Calculated properties

reduced-density amorphous InGaZnO$_4$ (ρ = 4.75 g cm⁻³), O atom (bonded to 1 In, 2 Ga and 1 Zn at 1.88 to 2.61 Å), non-defective cell, melt-quench realization 4; LAK on r²SCAN geometries (remark: such values missed their lab check; a learned potential made the glass); ¹⁷O quadrupole coupling constant (C_Q) 2.40 MHz